DFT results

At the r²SCAN level, TaNbPb (P4/nmm) shows an energy of formation of 0.16 eV per atom.
According to r²SCAN, the (0001) surface of Ta3C2As2 (R-3m) has a surface energy of 0.42 J/m².
According to r²SCAN, the (10-12) surface plane of hexagonal Re2C (P63/mmc, No. 194) has a surface energy of 3.99 J/m².
According to r2SCAN+rVV10, the (20-1) surface of Rh2IrS4 (C2/m) has a work function of 5.40 eV.
At the r²SCAN level, cubic Sc6Hf2N7 (Fm-3m, No. 225) shows a bulk modulus of 209 GPa.
According to HSE, monoclinic Ti12O23(O2) (Cm, No. 8) has a theoretical least direct gap of 3.96 eV.
At the r²SCAN level, trigonal Mg12Zn7Al2 (P3, No. 143) shows a density of 3.44 g/cm³, an energy above competing phases of 29 meV/atom, a cohesive energy of 1.87 eV/atom and a states at Fermi level of 0.30 per eV per atom.
At the r²SCAN level, orthorhombic Pt5Zn2Ge (Pbam, No. 55) shows a shear modulus of 69.5 GPa and a Young's modulus of 188 GPa.
At the HSE level, Li3Cu2AlSi2S8 (Pma2) shows a density of 2.68 g/cm³.
At the r²SCAN level, triclinic Zn7Al22O40 (P1, No. 1) shows a shear modulus of 109 GPa and a Young's modulus of 279 GPa.
At the GGA-PBEsol level, monoclinic Y4AlTe3 (P2/c, No. 13) shows a volume of 27.9 Å³ per atom.
At the r2SCAN+rVV10 level, Cs5As3O10 (P212121) shows a net moment of 0.00 μB per atom.
At the r²SCAN level, tetragonal LuIr4B4 (P42/nmc, No. 137) shows a volume of 11.8 Å³ per atom.
Experimentally, ThBe13 (Fm-3c) has a density of 4.1 g/cm³. At the r²SCAN level, ThBe13 (Fm-3c) shows a density of 4.18 g/cm³, an energy above competing phases of -118 meV/atom, a cohesive energy of 4.12 eV/atom and a states at Fermi level of 0.17 per eV per atom.
According to HSE, rhombohedral La8YGa7O24 (R-3, No. 148) has a net moment of 0.00 μB per atom.
According to r²SCAN, the (111) surface of TiWB3 (Cmcm) has a surface energy of 2.84 J/m².
At the r2SCAN+rVV10 level, monoclinic Hf3Zr3O10Se2 (P21/c, No. 14) shows a bulk modulus of 167 GPa.
According to band alignment (HSE06, as a correction to r2SCAN+rVV10), the (10-10) surface plane of trigonal ScAl7P8 (P3m1, No. 156) (against: water) (remark: about 0.4 eV more on a face of like energy) has a limiting margin for splitting neutral water by HSE06 at the most stable face of 0.21 eV.
At the r2SCAN+rVV10 level, Bi10MnTe7 (P-3m1) shows a shear modulus of 21 GPa and a Young's modulus of 52 GPa.
According to r2SCAN+rVV10, cubic Ta3Nb (Fm-3m, No. 225) has a volume of 17.9 Å³ per atom.
At the r²SCAN level, orthorhombic Ca5Tb4Ge10 (Cmmm, No. 65) shows an energy of formation of -0.80 eV per atom.
According to HSE, cubic KBaScPoO6 (F-43m, No. 216) has a theoretical least direct gap of 2.69 eV.
At the r2SCAN+U level, the (011) surface of NiGeO2 (P1) shows a surface energy of 0.77 J/m².
At the r²SCAN level, cubic Fe3CoN (Pm-3m, No. 221) shows a volume of 10.7 Å³ per atom.